Computed values

formula & case & functional & remark & IP [eV] \\
\hline
W2S3Se & two-dimensional crystal, uniaxial strain εyy = +1%, y in-plane and ⊥ shortest lattice vector & r²SCAN & doubtful & 5.51 \\
In2SbI & two-dimensional crystal & GGA-PBEsol & doubtful & 3.93 \\